Calculated properties

Q: What does PBE give for Li2ZrS3 (C2/c, #15)?
A: The volume is 17.9 Å3/atom.

Task: estimate the PBEsol+DMFT at 600 K with a fixed double counting result for Ta3Mn3C (I41md) (double counting: fixed, kelvin: 600).
Answer: percentage of magnetic-ion-derived states at the poorer edge of the DMFT gap Eg, reported as 0 if Eg is zero or set by a wide band 0.0 %

Q: What does r2SCAN+rVV10 give for CaEu2H6 (P-6, #174)?
A: The formation energy is -0.70 eV per atom.

Q: What does r2SCAN give for AgTaO3 (R-3c)?
A: The crystal density is 9.23 g/cm^3, the ΔE vs. competing phases is -1 meV atom⁻¹ and the cohesive energy is 6.10 eV per atom.
Measurements on AgTaO3 (perovskite type) find a density of 9.244 g/cm³ (X-ray cell volume).